DFT results

A Zn atom (neighbours O at 1.92, 1.99, 2.01 and 2.01 Å; H at 1.76 Å; nearest metal Zn at 2.79 Å; 1.76 Å from the defect) at interstitial H (charge 0; as H on metal; nearest metals Zn at 1.7 Å, Zn at 1.8 Å, In at 2.4 Å, Zn at 2.5 Å and In at 3.2 Å) in amorphous InGaZnO4 was studied in DFT-r2SCAN (remark: a learned potential made the glass; this form is never the stable one in HSE06), where its s-projected atomic spin population (PAW sphere) equals -0.010 electrons, its p component of the local spin magnetization in the PAW sphere equals -0.003 electrons and its d component of the site-projected spin magnetisation (PAW sphere) equals 0.069 electrons.